Simulation summary

clean TiN(100) surface, reaction [C5H7O2]* + Mo(cht)(CO)3 → [C5H7O2]Mo(cht)(CO)2* + CO (Mo(cht)(CO)3 = tricarbonyl(cycloheptatriene)molybdenum) at a full inhibitor layer of acetylacetone (enol) (bound by Hacac → C5H7O2* + ½ H2; 3.4 per nm²), less one molecule per cell,, A = 1.78 nm², P = 10 Pa
functional: transition-state theory on r²SCAN+rVV10
remark: not checked against measurements; a spectator ligand has slipped on or left its metal; with estimated vibrations
log10 of the prefactor of the reaction from the adsorbed state in s⁻¹ (250 °C): 13.1
log10 of the rate constant of the reaction from the adsorbed state in s⁻¹ (250 °C): -5.6